Calculated properties

| formula | symmetry | case | method | vacuum work function [eV] |
|---|---|---|---|---|
| Ga (elemental gallium) | - | (010)-oriented slab, about 12 Å thick, with Hg for the outermost Ga | DFT (r2SCAN) | 4.48 |
| TaNbC2 | No. 123 | (110) surface plane, 4.4 Å film | DFT (PBE) | 3.32 |